Computed values

## α-Ga2O3 [R-3c], Cr on Ga's site, neutral, 3 unpaired electrons, averaged over directions
PBEsol (partly with r²SCAN force constants) + T-matrix and Boltzmann transport results
remark: the same calculation in r2SCAN missed its lab check; leaves out scattering by the defect's spin or reorientation
defect concentration n<sub>d</sub> that lowers κ<sub>L</sub> by 10% at 300 K: 6e+20 cm⁻³

## H-saturated 4H-SiC(0001) surface, one H per top Si, reaction Si-H* + ZnEt2 → Si-ZnEt* + C2H6 (ligand exchange on a hydrogen-ended surface), 0.98 nm² cell
transition-state theory on HSE06-D3(BJ)//r²SCAN+rVV10 with a ωB97M-V cluster correction results
remark: not checked against measurements; on the hexagonally stacked one of this polytype's two terraces
log10(r/s⁻¹) per free site from the gas at 1 Torr and 100 °C: -19.0
log10(r/s⁻¹) per free site from the gas at 1 Torr and 200 °C: -14.7
log10(r/s⁻¹) per free site from the gas at 1 Torr and 300 °C: -11.8
log10(r/s⁻¹) per free site from the gas at 1 Torr and 400 °C: -9.8
base-10 logarithm of the forward reaction rate constant (s⁻¹) from the adsorbed complex at 100 °C: -13.7
base-10 logarithm of the forward reaction rate constant (s⁻¹) from the adsorbed complex at 200 °C: -8.1